Crystal  Functional  Surface formation energy [J/m²]
half-Heusler FeSbTi (100)  r2SCAN  1.60